First-principles data

With r2SCAN, we obtain for MgSO4 in I-4 a median ħω of optical transitions of 13.66 eV. Calculations on Sr8SnPbO12 in R-3 with r2SCAN yield a median ħω of optical transitions of 8.701 eV and a mixing enthalpy with respect to R-3c Sr4SnO6 and R-3c Sr4PbO6 of 0.546 meV atom⁻¹. Calculations on Mg2ZrTiO6 in R3 with PBEsol yield a median ħω of optical transitions of 7.239 eV and a mixing enthalpy with respect to R3c MgTiO3 and R3c MgZrO3 of 11.94 meV atom⁻¹. Calculations on Ga2GeO5 in Pnnm with HSE06 yield a median ħω of optical transitions of 12.26 eV. Calculations on Ca3SeC3 in P-6m2 with PBEsol yield a median ħω of optical transitions of 4.902 eV. With mBEEF, we obtain for K2LiAgTiS4 in P1 a median ħω of optical transitions of 5.051 eV. Calculations on Ag2ZnZrSe4 in Fmm2 with MN15 yield a median ħω of optical transitions of 6.649 eV. Calculations on delafossite LaCuO2 in R-3m with evGW0@PBEsol yield a median ħω of optical transitions of 8.009 eV. With rev-vdW-DF2, we obtain for SiSbS3 in R-3 a median ħω of optical transitions of 3.629 eV. With r2SCAN, we obtain for YInCu2Sn2S6 in C2 a median ħω of optical transitions of 4.161 eV and a mixing enthalpy with respect to Ama2 YCuSnS3 and Ama2 InCuSnS3 of 3.232 meV atom⁻¹. With SOGGA11-X, we obtain for Cd2Nb2O7 in C2/m a median ħω of optical transitions of 11.40 eV. With HSE06, we obtain for Rh2BiPS2 in P21 a median ħω of optical transitions of 3.730 eV and a mixing enthalpy with respect to P213 RhBiS and P213 RhPS of 114.5 meV atom⁻¹.